DFT results

Mg₂B [#12], B-site P, 1 in 18 / LDA / electronic DOS in a window of about ±0.4 eV centered on the Fermi energy: 0.273 states/eV per atom
Pd₉Sn₂Bi [#123], neutral Sn vacancy defect, 24-atom cell / r2SCAN+SOC / electronic DOS in a window of about ±0.4 eV centered on the Fermi energy: 0.570 states/eV per atom
CuPdAu₁₀ [#12] / PBEsol / electronic DOS in a window of about ±0.4 eV centered on the Fermi energy: 0.323 states/eV per atom / mixing enthalpy with respect to Cmmm PdAu₅ and Cmmm CuAu₅: 6.024 meV atom⁻¹
Zr₃NbAl₂C₂ [#156] / r2SCAN+SOC / electronic DOS in a window of about ±0.4 eV centered on the Fermi energy: 0.357 states/eV per atom
Ti₄V₉ [#166], neutral vanadium vacancy defect (14-fold site), 52-atom cell / HSE06 / electronic DOS in a window of about ±0.4 eV centered on the Fermi energy: 1.008 states/eV per atom
SrPt₂Zn₃ [#191], neutral interstitial Sr, 36-atom cell / HSE06 / electronic DOS in a window of about ±0.4 eV centered on the Fermi energy: 0.334 states/eV per atom
Sc₃Cu₄Si₄ [#12] / r2SCAN+SOC / electronic DOS in a window of about ±0.4 eV centered on the Fermi energy: 0.237 states/eV per atom
VFePtPd [#119] / BEEF-vdW (remark: doubtful) / electronic DOS in a window of about ±0.4 eV centered on the Fermi energy: 0.943 states/eV per atom / spin polarization near EF: -62.55 % / maximum atom-resolved spin moment: 2.672 Bohr magnetons
Hf2Cr3Si [P63/mmc], Ge substituting for Si, 16.7% Ge / r²SCAN / electronic DOS in a window of about ±0.4 eV centered on the Fermi energy: 0.879 states/eV per atom
Ta₃W [#166] / PBEsol / electronic DOS in a window of about ±0.4 eV centered on the Fermi energy: 1.065 states/eV per atom
dicalcium cuprate [#71] / r²SCAN / electronic DOS in a window of about ±0.4 eV centered on the Fermi energy: 0.125 states/eV per atom
CaPt3Si [I4mm] / PBEsol / electronic DOS in a window of about ±0.4 eV centered on the Fermi energy: 0.304 states/eV per atom